* Sr₂P₄O₁₂·6H₂O (P1̄): r²SCAN Sr-site Vzz 2.60 ×10²¹ V/m², Sr-site field-gradient asymmetry parameter 0.11, Sr quadrupolar coupling constant CQ (absolute value) 19.2 MHz, position of the highest-frequency peak in the strontium NQR spectrum 3.19 MHz
* SrB2O(OH)6·2H2O (P-1): r2SCAN+rVV10 Sr-site Vzz -6.00 ×10²¹ V/m², Sr-site field-gradient asymmetry parameter 0.74, Sr quadrupolar coupling constant CQ (absolute value) 44.2 MHz, position of the highest-frequency peak in the strontium NQR spectrum 7.03 MHz
* Ca2Pd5Zn2Sb (P4/mbm): r²SCAN Ca-site Vzz -1.42 ×10²¹ V/m², Ca-site field-gradient asymmetry parameter 0.09, Ca quadrupolar coupling constant CQ (absolute value) 1.41 MHz, position of the highest-frequency peak in the calcium NQR spectrum 0.301 MHz, Zn-site Vzz -6.50 ×10²¹ V/m², Zn-site field-gradient asymmetry parameter 0.24
* CaLa2YFe (P4/mmm): r²SCAN Ca-site Vzz 0.42 ×10²¹ V/m², Ca-site field-gradient asymmetry parameter 0.00, Ca quadrupolar coupling constant CQ (absolute value) 0.416 MHz, position of the highest-frequency peak in the calcium NQR spectrum 0.089 MHz, La-site Vzz 7.47 ×10²¹ V/m², La-site field-gradient asymmetry parameter 1